Calculated properties

monoclinic HfTi₃O₈ (space group C2/m, monoclinic), uniaxial [001] strain of +1.5% by WC → hole conductivity effective mass (directional harmonic mean) 3.111 m_e
orthorhombic Zr₃HfO₈ (space group Pmm2, orthorhombic) by WC (remark: doubtful) → hole conductivity effective mass (directional harmonic mean) 1.711 m_e
orthorhombic Pb₄SSe₃ (space group Pmm2, orthorhombic) by GLLB-SC (remark: doubtful) → hole conductivity effective mass (directional harmonic mean) 0.158 m_e
CsGeI2Br (space group Pmmm) by GLLB-SC → hole conductivity effective mass (directional harmonic mean) 0.412 m_e